With r²SCAN, we obtain for Sc3Se4 in Cmmm a density of 4.69 g/cm³, an E_compound − E_competing phases of -9 meV/atom, an atomization energy per atom of 5.13 eV/atom and a N(EF) of 0.29 per eV per atom. Calculations on Pd3Ni2 in C2/c with r²SCAN yield a density of 10.78 g/cm³, an E_compound − E_competing phases of 47 meV/atom, an atomization energy per atom of 4.29 eV/atom and a N(EF) of 0.87 per eV per atom. Calculations on Ga2Hg3S6 in R3 with r²SCAN+rVV10 yield a density of 5.89 g/cm³, an E_compound − E_competing phases of 64 meV/atom and an atomization energy per atom of 2.89 eV/atom. Calculations on VNb4S8 in P63/mmc with r²SCAN+rVV10 yield a density of 4.84 g/cm³, an E_compound − E_competing phases of -9 meV/atom, an atomization energy per atom of 5.75 eV/atom and a N(EF) of 0.35 per eV per atom. With r²SCAN+rVV10, we obtain for Sn2La5Sb2 in Cmce a density of 6.56 g/cm³, an E_compound − E_competing phases of 0 meV/atom, an atomization energy per atom of 4.89 eV/atom and a N(EF) of 0.98 per eV per atom. Calculations on K3GaF6 in Fm-3m with r²SCAN yield a density of 3.04 g/cm³, an E_compound − E_competing phases of 24 meV/atom and an atomization energy per atom of 4.10 eV/atom. Calculations on ZnMgCaAs2 in P21/m (no spin) with r²SCAN yield a density of 4.22 g/cm³ and an atomization energy per atom of 3.16 eV/atom. Calculations on Ta2Ni4O9 in P-3c1 with r²SCAN yield a density of 7.83 g/cm³, an E_compound − E_competing phases of 19 meV/atom and an atomization energy per atom of 6.07 eV/atom. In the lab, In2O3 (R-3c) shows a density of 7.3115 g/cm³ (α, corundum). In the lab, In2O3 (Ia-3) shows a cohesive energy of 4.46 eV per atom (heats of formation). With r²SCAN, we obtain for corundum-type In2O3 in R-3c a density of 7.23 g/cm³, an E_compound − E_competing phases of 21 meV/atom and an atomization energy per atom of 4.47 eV/atom. With r²SCAN, we obtain for Ti4TbN6 in Cmcm a density of 6.23 g/cm³, an E_compound − E_competing phases of -34 meV/atom and a N(EF) of 0.16 per eV per atom. With r²SCAN, we obtain for Ir3Y in Pm-3m a density of 16.88 g/cm³, an atomization energy per atom of 6.81 eV/atom and a N(EF) of 1.01 per eV per atom. With r²SCAN+rVV10, we obtain for Sr4BiAsO in I4mm a density of 5.23 g/cm³, an E_compound − E_competing phases of -1 meV/atom and an atomization energy per atom of 4.13 eV/atom. Calculations on TiGeO4 in Cmmm with r²SCAN yield a density of 5.13 g/cm³ and an E_compound − E_competing phases of 14 meV/atom. With r²SCAN, we obtain for Ti3CBi in Cmcm a density of 7.49 g/cm³, an E_compound − E_competing phases of -9 meV/atom, an atomization energy per atom of 5.38 eV/atom and a N(EF) of 0.57 per eV per atom. With r²SCAN, we obtain for SnMg2GeN4 in Pmn21 a density of 4.82 g/cm³, an E_compound − E_competing phases of 19 meV/atom and an atomization energy per atom of 4.31 eV/atom. Calculations on Ca5SeS4 in I4/mmm with r²SCAN yield a density of 2.85 g/cm³, an E_compound − E_competing phases of 8 meV/atom and an atomization energy per atom of 4.90 eV/atom. Calculations on Rb3Li2I5 in Imm2 with r²SCAN+rVV10 yield a density of 4.02 g/cm³, an E_compound − E_competing phases of 17 meV/atom and an atomization energy per atom of 2.87 eV/atom. Calculations on CeMn2Si2C in P4/mmm with r²SCAN yield a density of 6.20 g/cm³, an E_compound − E_competing phases of 37 meV/atom, an atomization energy per atom of 5.03 eV/atom and a N(EF) of 0.53 per eV per atom. With r²SCAN+rVV10, we obtain for ZrSbSe in Immm a density of 6.94 g/cm³, an E_compound − E_competing phases of 16 meV/atom, an atomization energy per atom of 4.93 eV/atom and a N(EF) of 0.16 per eV per atom. With r²SCAN, we obtain for Ta3Fe8Ga in P3m1 a density of 11.11 g/cm³, an E_compound − E_competing phases of 60 meV/atom, an atomization energy per atom of 5.40 eV/atom and a N(EF) of 0.56 per eV per atom. Calculations on CdMg5O6 in C2/m with r²SCAN yield a density of 4.56 g/cm³, an E_compound − E_competing phases of 55 meV/atom and an atomization energy per atom of 4.85 eV/atom. With r²SCAN+rVV10, we obtain for Cs2CaBr4 in I4/mmm a density of 3.68 g/cm³, an E_compound − E_competing phases of 8 meV/atom and an atomization energy per atom of 3.58 eV/atom. Calculations on CoNbAs in Pnma with r²SCAN+rVV10 yield a density of 9.09 g/cm³, an E_compound − E_competing phases of 18 meV/atom, an atomization energy per atom of 5.45 eV/atom and a N(EF) of 0.41 per eV per atom. With r²SCAN, we obtain for Ni3Mo3C in Fd-3m a density of 9.53 g/cm³, an E_compound − E_competing phases of 45 meV/atom, an atomization energy per atom of 5.54 eV/atom and a N(EF) of 1.10 per eV per atom.